crystal, symmetry, theory, result
Rb2NiPd2S4, Fmmm, DFT-r2SCAN, cell volume per atom 24.3 Å^3/atom
FrCeAuTe3, Cmcm, r2SCAN+rVV10, average volume of francium atoms by Bader partitioning 42.5 Å³; average volume of cerium atoms by Bader partitioning 20.8 Å³; average volume of gold atoms by Bader partitioning 26.7 Å³; average volume of tellurium atoms by Bader partitioning 42.4 Å³